crystal	space group	method	remark	ΔEf [eV atom⁻¹]
zirconium germanate	I-4m2	r²SCAN	-	-2.69
YPdMgGe₂	I-4m2	MACE-MPA-0 (machine-learned potential)	-	-0.71
BaSr₃Pd	Pm-3m	HSE	doubtful: it includes the strain energy of another functional's geometry	-0.32
Hf₂TiSSe₅	Cm	LDA	doubtful: it includes the strain energy of another functional's geometry	-1.30